Ge3Si3N8 in Pm, -0.75% biaxial strain in the (100) plane by PET-OMat-S (machine-learned potential) → volume 11.5 Å³ per atom
HgGeNAs in P3m1, no. 156 by PET-OMAD-S (machine-learned potential) → volume 19.6 Å³ per atom
Sr2MnVO6 in P4/mmm, no. 123, pressure: 4 GPa by MACE-MPA-0 (machine-learned potential) → volume 11.8 Å³ per atom
RbLaIrO4 in I4mm, no. 107, under biaxial strain of -1% in the (100) plane by MACE-MPA-0 (machine-learned potential) → volume 14.5 Å³ per atom